DFT results

A Mn_Li center in KLi2AsSe4 in I-42m, No. 121 (Δμ at the growth limit of lowest defect ΔHf) was studied in r2SCAN+rVV10 with HSE06 band edges (remark: further charges may be stable), where its ΔEf(q = +2) with the Fermi energy at the VBM equals -0.15 eV, its ΔEf(q = +1) with the Fermi energy at the VBM equals -0.34 eV and its ΔEf(q = 0) with the Fermi energy at the VBM equals 1.32 eV.

Within r2SCAN with HSE06 band edges, a N_S center in TbSF in P4/nmm, No. 129 (Δμ at the growth limit of lowest defect ΔHf) is found to have a ΔEf(q = +2) with the Fermi energy at the VBM of 1.18 eV.

Within r2SCAN+rVV10 with HSE06 band edges, a F_O center in C9H8O4S in P-1, No. 2 (2i site, fractional coordinates 0.24, 0.61, 0.89, in equilibrium with the competing phases the host would decompose into) is found to have a ΔEf(q = +1) with the Fermi energy at the VBM of 0.66 eV.

S on N's site in Sr7GeN6 in Pbcn (site 8d at 0.17 0.09 1.0, in equilibrium with the phases into which the crystal would decompose) was studied in r2SCAN with HSE06 band edges (remark: further charges may be stable), where its ΔEf(q = +1) with the Fermi energy at the VBM equals -0.56 eV.

Within r2SCAN with HSE06 band edges, interstitial Be in ZnBe3Te4 in P-43m (in the growth that favours it most) (remark: further charges may be stable) is found to have a ΔEf(q = +1) with the Fermi energy at the VBM of 1.64 eV and a ΔEf(q = 0) with the Fermi energy at the VBM of 3.03 eV.

A Nb_W center in Sr2CaWO6 (strontium calcium tungsten oxide) in P21/c, No. 14 (Δμ at the growth limit of lowest defect ΔHf) was studied in r2SCAN with HSE06 band edges, where its ΔEf(q = 0) with the Fermi energy at the VBM equals 1.03 eV and its ΔEf(q = -1) with the Fermi energy at the VBM equals 2.45 eV.

Within r2SCAN with HSE06 band edges, the vanadium self-interstitial in β-silver metavanadate in Cm, No. 8 (equilibrated with the crystal's decomposition phases) is found to have a ΔEf(q = +5) with the Fermi energy at the VBM of -2.07 eV, a ΔEf(q = +4) with the Fermi energy at the VBM of -1.22 eV, a ΔEf(q = +3) with the Fermi energy at the VBM of -0.26 eV and a ΔEf(q = +2) with the Fermi energy at the VBM of 0.96 eV.

A N_O center in K4Er3ScO8 (potassium erbium scandium oxide) in R-3m, No. 166 (Wyckoff position 18h (0.16, 0.84, 0.56), at the chemical potential limit most favourable to the defect) was studied in r2SCAN with HSE06 band edges (remark: further charges may be stable), where its ΔEf(q = +2) with the Fermi energy at the VBM equals 0.50 eV.

Pt on Zn's site in Sr3ZnPtO6 in R-3c (in the growth that favours it most) was studied in r2SCAN with HSE06 band edges, where its ΔEf(q = +1) with the Fermi energy at the VBM equals -0.56 eV and its ΔEf(q = 0) with the Fermi energy at the VBM equals 0.32 eV.

Within r2SCAN with HSE06 band edges, a Ca_Mg center in CaMg3GeN4 in Cm, No. 8 (2a site at x = 0.79, y = 0, z = 0.15, in equilibrium with the competing phases the host would decompose into) is found to have a ΔEf(q = 0) with the Fermi energy at the VBM of 0.67 eV.

An Al_Ti center in In2Ti2O7 (indium titanium oxide) in C2/m, No. 12 (Δμ at the growth limit of lowest defect ΔHf) was studied in r2SCAN with HSE06 band edges, where its ΔEf(q = +2) with the Fermi energy at the VBM equals -0.23 eV and its ΔEf(q = 0) with the Fermi energy at the VBM equals 1.93 eV.

Within r2SCAN with HSE06 band edges, a Ti_i center in PbTi2O6 (lead titanium oxide) in C2/m, No. 12 (equilibrated with the crystal's decomposition phases) (remark: further charges may be stable) is found to have a ΔEf(q = +3) with the Fermi energy at the VBM of -3.00 eV, a ΔEf(q = +2) with the Fermi energy at the VBM of -0.86 eV and a ΔEf(q = +1) with the Fermi energy at the VBM of 1.33 eV.

Within r2SCAN with HSE06 band edges, an Al_Ti center in Li2Ti6O13 (lithium hexatitanate) in C2/m, No. 12 (Wyckoff 4i, x = 0.23, y = 0, z = 0.77, growth conditions giving the defect its lowest formation energy) (remark: further charges may be stable) is found to have a ΔEf(q = 0) with the Fermi energy at the VBM of 1.91 eV and a ΔEf(q = -1) with the Fermi energy at the VBM of 3.08 eV.

Within r2SCAN with HSE06 band edges, La on Ba's site in BaTiO3 in C2221 (site 4b at 0 0.0 0.25, in the growth that favours it most) (remark: further charges may be stable) is found to have a ΔEf(q = +1) with the Fermi energy at the VBM of -2.87 eV.

An Al_Hf center in ordered Hf0.75Ti0.25O2 in P-1, No. 2 (Wyckoff 2i, x = 0.22, y = 0.29, z = 0.48, growth conditions giving the defect its lowest formation energy) was studied in r2SCAN with HSE06 band edges, where its ΔEf(q = +1) with the Fermi energy at the VBM equals 1.09 eV and its ΔEf(q = -1) with the Fermi energy at the VBM equals 3.44 eV.

A Mg_i center in ordered Mg0.75Hg0.25O in Cmmm, No. 65 (equilibrated with the crystal's decomposition phases) was studied in r2SCAN with HSE06 band edges, where its ΔEf(q = +2) with the Fermi energy at the VBM equals 2.72 eV and its ΔEf(q = 0) with the Fermi energy at the VBM equals 5.87 eV.

Within r2SCAN with HSE06 band edges, a W_Ti center in Pb2ZrTiO6 (PZT 50/50) in R3m, No. 160 (Δμ at the growth limit of lowest defect ΔHf) is found to have a ΔEf(q = +2) with the Fermi energy at the VBM of -4.49 eV, a ΔEf(q = 0) with the Fermi energy at the VBM of 1.94 eV and a ΔEf(q = -1) with the Fermi energy at the VBM of 5.36 eV.

Interstitial H in Ba2GaGeN in P21/m (in the growth that favours it most) was studied in r2SCAN+rVV10 with HSE06 band edges, where its ΔEf(q = +1) with the Fermi energy at the VBM equals 0.20 eV.

A W_In center in ZnInGaO4 (indium gallium zinc oxide) in R3m, No. 160 (Δμ at the growth limit of lowest defect ΔHf) was studied in r2SCAN with HSE06 band edges (remark: further charges may be stable), where its ΔEf(q = +3) with the Fermi energy at the VBM equals -6.11 eV, its ΔEf(q = +2) with the Fermi energy at the VBM equals -4.04 eV and its ΔEf(q = +1) with the Fermi energy at the VBM equals -1.30 eV.

A Tl_K center in KTlO2 (potassium thallium oxide) in R-3m, No. 166 (Δμ at the growth limit of lowest defect ΔHf) was studied in r2SCAN with HSE06 band edges (remark: further charges may be stable), where its ΔEf(q = 0) with the Fermi energy at the VBM equals 0.15 eV.

Interstitial Sc in Au3ScO6 in P-1 (in equilibrium with the phases into which the crystal would decompose) was studied in r2SCAN with HSE06 band edges (remark: further charges may be stable), where its ΔEf(q = +3) with the Fermi energy at the VBM equals 0.64 eV.

A Zr_Nb center in ZnZrNb2O8 (zinc zirconium niobium oxide) in P2, No. 3 (1c position, (x, y, z) = (0.5, 0.52, 0), growth chemical potentials minimizing the defect's E_form) was studied in r2SCAN with HSE06 band edges (remark: further charges may be stable), where its ΔEf(q = -1) with the Fermi energy at the VBM equals 3.03 eV.

Within r2SCAN with HSE06 band edges, a Pt_Li center in Li2Pt(IO3)6 in P3, No. 143 (1b site at (1/3, 2/3, 0.45), chemical potentials set by the host's decomposition phases) (remark: further charges may be stable) is found to have a ΔEf(q = +1) with the Fermi energy at the VBM of 0.68 eV.

A Mg_In center in In(SeO3)(OH) in P-1, No. 2 (Wyckoff 2i, x = 0.31, y = 0.69, z = 0.49, growth conditions giving the defect its lowest formation energy) was studied in r2SCAN with HSE06 band edges (remark: further charges may be stable), where its ΔEf(q = 0) with the Fermi energy at the VBM equals 1.34 eV.

A Zr_Dy center in Dy2O3 (dysprosium oxide) in Ia-3, No. 206 (lattice site 8a (0 0 0), growth environment most favourable for its incorporation) was studied in r2SCAN with HSE06 band edges (remark: further charges may be stable), where its ΔEf(q = 0) with the Fermi energy at the VBM equals 0.38 eV.

O on F's site in Sr3B6O11F2 in P21 (site 2a at 0.34 0.44 0.9, in the growth that favours it most) was studied in r2SCAN with HSE06 band edges, where its ΔEf(q = -1) with the Fermi energy at the VBM equals 3.87 eV.

A v_C center in Al6C3N2 in R-3m, No. 166 (6c position, (x, y, z) = (0, 0, 0.13), growth chemical potentials minimizing the defect's E_form) was studied in r2SCAN with HSE06 band edges (remark: further charges may be stable), where its ΔEf(q = +2) with the Fermi energy at the VBM equals -0.27 eV.

A Sb_Ge center in Sr3Ge2B6O16 in P-1, No. 2 (Δμ at the growth limit of lowest defect ΔHf) was studied in r2SCAN with HSE06 band edges, where its ΔEf(q = +1) with the Fermi energy at the VBM equals -1.03 eV and its ΔEf(q = 0) with the Fermi energy at the VBM equals 2.09 eV.

A Sm_La center in LaAlO3 (lanthanum aluminate) in Cmcm, No. 63 (8e site at (0.33, 0, 0), most favorable growth conditions for the defect) was studied in r2SCAN with HSE06 band edges, where its ΔEf(q = +1) with the Fermi energy at the VBM equals -0.42 eV and its ΔEf(q = 0) with the Fermi energy at the VBM equals 0.47 eV.

Within r2SCAN with HSE06 band edges, a Ge_B center in kotoite (magnesium orthoborate) (Δμ at the growth limit of lowest defect ΔHf) is found to have a ΔEf(q = +1) with the Fermi energy at the VBM of -1.56 eV.

Within r2SCAN with HSE06 band edges, interstitial N in HfSiO4 in I41/amd (in the growth that favours it most) is found to have a ΔEf(q = +5) with the Fermi energy at the VBM of -0.46 eV, a ΔEf(q = +4) with the Fermi energy at the VBM of -0.20 eV and a ΔEf(q = +3) with the Fermi energy at the VBM of 0.18 eV.

A W_Zn center in Sr2ZnWO6 (strontium zinc tungstate) in P21/c, No. 14 (Δμ at the growth limit of lowest defect ΔHf) was studied in r2SCAN with HSE06 band edges (remark: further charges may be stable; The perfect crystal gains by a distortion that a defect or a carrier set off in another calculation, so it is probably unstable at 0 K, and these numbers are for the undistorted form), where its ΔEf(q = +3) with the Fermi energy at the VBM equals -8.90 eV, its ΔEf(q = +2) with the Fermi energy at the VBM equals -5.28 eV, its ΔEf(q = +1) with the Fermi energy at the VBM equals -1.68 eV, its ΔEf(q = 0) with the Fermi energy at the VBM equals 2.40 eV, its ΔEf(q = -1) with the Fermi energy at the VBM equals 6.54 eV and its ΔEf(q = -2) with the Fermi energy at the VBM equals 10.73 eV.